O vacancy with added H and OH near the interface of SiO2 on Si(001) (model 3), 0.4 Å into the amorphous SiO2 from interface 1; r2SCAN (remark: one site in one model; shallow levels aren't counted; a lower structure may be missing; its depth differs with its charge); Fermi-level-independent charge state within the band gap of Si: 0.00 e
Hf on Si's site near the interface of Hf0.5Zr0.5O2/SiO2 on Si(001), 0.1 Å into the amorphous Hf0.5Zr0.5O2 from interface 2, the first interface of SiO2 with Hf0.5Zr0.5O2, at a site bonded to 4 O; HSE06 (remark: one site in one model; shallow levels aren't counted); Fermi-level-independent charge state within the band gap of Si: 0.00 e
interstitial O near the interfaces of the Si(110)/SiO2/HfO2 stack, 0.4 Å into the Si from interface 1, the upper (110) face of Si against SiO2, bonded to 2 Si at charge 0, bonded to 2 Si at charge -2; TASK (remark: one site in one model; shallow levels aren't counted); Fermi-level-independent charge state within the band gap of Si: 0.00 e